Calculated properties

HSEsol gives IrCu4Al2 in R-3m a volume of 12.9 Å³/atom.